When the reaction O-H* + SiI4 → O-SiI3* + HI (first ligand exchange) on α-cristobalite SiO2(101) at a hydroxyl coverage of 4.9 nm⁻² (one OH per silanol Si) (1.63 nm² cell) is calculated with rev-vdW-DF2//r²SCAN+rVV10 (remark: not checked against measurements), the adsorption energy E_ads of the reactant (negative = exothermic) is -0.60 eV, the ΔE_rxn (separated reactants → separated products) is -0.37 eV, the ΔE from infinitely separated reactants to infinitely separated products for the best of the sites tested is -0.59 eV, the energy change on going from infinitely separated reactants to surface-bound products, before any desorb is -0.78 eV and the energy change on desorption of the product molecule (adsorbed → gas) is 0.41 eV.